Computed values

* Se-doped In2O3 (Ia-3, 4.17% of O sites substituted, 1.9×10²¹ cm⁻³), periodic array of neutral dopants, at the undoped r2SCAN lattice, no spin-orbit coupling: r2SCAN (remark: not checked against measurements) computed first moment of the lowest in-gap impurity band above the VBM 0.32 eV, computed low-energy edge of the first impurity band in the forbidden gap, referenced to the valence band edge 0.14 eV, computed top of the lowest impurity band in the gap above the valence band edge 0.48 eV, occupancy of the lowest-energy impurity band lying in the gap 100 %, Se character of the lowest in-gap impurity band 25 %, Se-neighbor share of the lowest in-gap impurity band 9 %